First-principles data

According to DD-RSH-CAM, CaSn2S3 in P-3m1 has a calculated smallest valence-to-conduction band gap at the same k-point of 0.836 eV.
At the vdW-DF2 level, monoclinic gallia (ε_[100] = -2.4%, uniaxial) shows a calculated smallest valence-to-conduction band gap at the same k-point of 1.609 eV. Experimentally, unstrained Ga2O3 (β, monoclinic, C2/m) has a smallest direct gap of 4.76 eV.
At the mBJ level, Al2Si2O7 in C2/m shows a calculated bandgap energy of 7.53 eV.
According to GGA-PBEsol, AuSiAs in R3m (ε_[11-20] = -1.5%, uniaxial) has a wavenumber of the lowest-lying optical phonon at the Brillouin zone centre (negative if imaginary) of 76.39 cm-1.
According to SevenNet-l3i5 (machine-learned potential), Mn8CN in Fm-3m has a wavenumber of the lowest-lying optical phonon at the Brillouin zone centre (negative if imaginary) of 77.04 cm-1.
At the N12 level, ZnTa2O6 (zinc tantalate) in Imm2 (remark: doubtful: it includes the strain energy of another functional's geometry) shows a ΔE_f of -2.48 eV atom⁻¹.
At the BEEF-vdW level, Al4O4I3Br in Cm shows a calculated bandgap energy of 1.79 eV.
According to r²SCAN+SOC, GeGa2Te4 in R-3m has an electronic density of states near the Fermi level (within about 0.2 eV) of 0.319 states/eV per atom.
At the HSE level, La2Zn2AlGa in Cm shows a compression modulus of 57 GPa.
According to BLYP, Sc2AuIn in P4/mmm (remark: doubtful) has a mean Fermi speed of 3.129 10⁵ m/s.
At the PBEsol on HSE06 bands+SOC level, Sr2SSe in P4/mmm shows a direction-averaged μ_e at room temperature of 48.29 cm2/V·s, an ab-plane electron mobility μ_e at room temperature of 49.65 cm2/V·s and a μ_n (∥ c, T = 300 K) of 45.58 cm2/V·s.
At the r²SCAN level, DyAg3Ga2 in P6/mmm (in the DyCu3Ga2 lattice) shows a highest spin magnetic moment among all atomic sites of 4.681 Bohr magnetons.
According to r²SCAN, Mn2InGa in P4/mmm (on the lattice of Ti2InGa) has an electronic density of states near the Fermi level (within about 0.2 eV) of 0.665 states/eV per atom, a mean Fermi speed of 4.350 10⁵ m/s, a near-E_F spin polarization of -48.19 % and a highest spin magnetic moment among all atomic sites of 3.919 Bohr magnetons.
At the HSE level, MoRu5Al4 in P4/mmm shows an electronic density of states near the Fermi level (within about 0.2 eV) of 0.539 states/eV per atom.
According to LDA (VWN), Zr5Sn in Cmmm (remark: doubtful: the average over energy may be far from the value at the Fermi level itself, and can even change the other way) has an electronic density of states near the Fermi level (within about 0.2 eV) of 1.104 states/eV per atom.
According to TASK, BaP in P-62m (in the CaP lattice) has a calculated smallest valence-to-conduction band gap at the same k-point of 0.542 eV.
According to GGA-PBEsol, LaFeGe3 in I4mm ((001) biaxial strain, ε = -2.25%) (remark: without LO-TO splitting) has a highest-frequency Γ mode without LO–TO splitting of 323 cm-1.
At the LAK level, SnPtSe4 in P2/m (remark: doubtful: it includes the strain energy of another functional's geometry) shows a ΔE_f of -0.12 eV atom⁻¹.
At the r²SCAN level, BaZnTe2O7 in Ama2 (-3% biaxial strain in the (001) plane, other dimensions held) shows a strain energy of 19.07 meV/atom and an average in-plane stress (σ_xx + σ_yy)/2 (tensile > 0) of -7.655 GPa.
At the DFT-LDA level, GaAl3N3Sb in P3m1 shows a V/N of 14.0 Å³ per atom.
According to GGA-PBEsol, RuAl7 in Cmmm has a Debye temperature derived from elastic moduli of 429.7 K.
According to HSE, KRb3Cl4F4 in Amm2 (shear strain of +3.6% between the [001] and [100] directions) has a calculated smallest valence-to-conduction band gap at the same k-point of 4.777 eV, a strain energy of 0.286 meV/atom and a σ_shear of 0.101 GPa.
According to HSE, CoNiZnGa in I-4m2 has a V/N of 11.6 Å³ per atom.
According to r²SCAN, YGa3Al2 in P-3m1 has a resistivity ρ at 300 K of 14.3 μΩ-cm.